Calculated properties

A (10-10) slab of RhPt (space group R-3m, no. 166) (4.7 Å thin film) was studied in PBEsol, where its E_surf equals 2.33 J/m^2.
Zr4CAs4 (space group I4/mmm) was studied in PBEsol (remark: without LO-TO splitting), where its highest Γ-point phonon frequency equals 370 1/cm.
A Bi_As center in lucabindiite (KAs4O6Cl) (substituted fraction x = 1/12) was studied in HSE06@PBE, where its calculated largest eigenvalue gap in the neighborhood of the Fermi level equals 4.168 eV and its calculated gap between the highest occupied and lowest unoccupied levels equals 4.168 eV.
Within PBEsol, Mg3PAs (space group Pmm2) is found to have a lattice constant a of 4.231 Å, a b of 4.334 Å and a length of lattice vector c of 6.199 Å.
Within LDA, a (100) slab of YCuAs2 (space group P4/nmm, no. 129) (7.7 Å thin film) is found to have an electronic density of states near the Fermi level (within about 0.2 eV) of 0.250 states/eV per atom.
Mg substituting for Ga in GaAlP2 (space group P-4m2) (1 in 8) was studied in LDA (remark: doubtful), where its ΔE_sub equals 0.91 eV.
Within PBEsol, As substituting for Si (site 2 of 3) in Ge7Si3 (space group Cm) (1 in 9) is found to have a calculated gap between the highest occupied and lowest unoccupied levels of 0.000 eV.
Within PBE0@PBE, the (11-20) surface of BaAgAs (space group P63/mmc) (9.0 Å film) is found to have an E_vac − E_VBM of 4.07 eV.
Within PBE, the (100) surface of CsRb (space group P4/mmm) (7.0 Å film) is found to have a work function Φ of 2.06 eV.
Within SevenNet-l3i5 (machine-learned potential), a neutral V_Nb center in Ti2NbN3 (space group I4/mmm, no. 139) (30-atom supercell, elemental reference states) is found to have a formation energy of 0.96 eV.
Pb2Si4C5Ge (space group Cm, no. 8) was studied in r²SCAN (remark: doubtful: the cells may differ in a second way, such as a distortion that only some of them made, so their differences needn't come from the stated change), where its electronic density of states near the Fermi level (within about 0.4 eV) equals 0.183 states/eV per atom.
ScTaFe2 (space group Fm-3m, no. 225) was studied in LDA (VWN), where its calculated E_gap equals 0.00 eV.
Na3YIn2S6 (space group C2/m, no. 12) was studied in r²SCAN (remark: doubtful), where its orientationally averaged effective hole mass (harmonic average) equals 1.459 m₀.
A (11-20) slab of MnFeNi (space group P3m1, no. 156) (3.6 Å thin film) was studied in vdW-DF-C09 (remark: doubtful), where its work function Φ equals 4.25 eV.
Within rev-vdW-DF2, an atomically thin sheet of boron monoarsenide (space group P3m1, no. 156) (1 monolayer) is found to have a cleavage energy of 0.31 J/m^2.
RuCoPdNiSi8 (space group Cm, no. 8) was studied in PBE (remark: doubtful: the cell and its end members may not have kept one structure), where its enthalpy of mixing ΔH_mix from the Cm end members RuCo2NiSi8 and RuPd2NiSi8 equals 0.815 meV/atom.
Within PBE, CoNiAl2 (space group P21) is found to have an electronic density of states near the Fermi level (within about 0.2 eV) of 0.768 states/eV per atom.
Au4AsP5 (space group Cm) was studied in PET-OMat-S (machine-learned potential), where its shear sound speed (polycrystalline) equals 1.845 km s⁻¹ and its Debye temperature from elastic wave velocities equals 227.5 K.
Mg3AsSb (space group Pmm2) was studied in PET-OMat-S (machine-learned potential), where its enthalpy of formation equals -0.44 eV/atom.
Within PBEsol+D3, Bi2Sb2SeTe5 (space group C2/m, no. 12) (remark: doubtful: the gap is so narrow that the bands may be crossed or inverted) is found to have a calculated E_gap of 0.06 eV.
The (111) surface of L12 Ni3Mn (space group Pm-3m) (4.0 Å film) was studied in PW91 (remark: doubtful: it includes the strain energy of another functional's geometry), where its E_surf equals 2.35 J/m^2.
Within HSE06@PBE, a (001) slab of rock salt sodium bromide (space group Fm-3m, no. 225) (14.8 Å thin film) is found to have a calculated E_gap of 5.37 eV. Experimentally, bulk NaBr (rock-salt, Fm-3m) has a band gap of 7.5 eV (approximate).
Within LDA, an atomically thin sheet of WMoO6 (space group Pmn2_1, no. 31) (1 monolayer) (remark: doubtful: it includes the strain energy of another functional's geometry) is found to have an enthalpy of formation of -2.29 eV/atom.
Within r²SCAN+rVV10, a (010) slab of LiCoF4 (space group P2_1/c, no. 14) (4.8 Å thin film) (remark: not the ground state) is found to have a total magnetic moment per atom of 0.67 Bohr magnetons per atom.